Computed values

[DFT-LDA] Hf5Sc3In (Fmm2) (remark: doubtful: it includes the strain energy of another functional's geometry): formation energy referenced to the I4/mmm phases of Sc8In and Hf8In = 27.10 meV per atom